First-principles data

Task: estimate the WC result for tetrataenite (FeNi) (remark: doubtful: it includes the strain energy of another functional's geometry).
Answer: ΔE_mix vs. Fm-3m Ni and Fm-3m Fe -82.66 meV per atom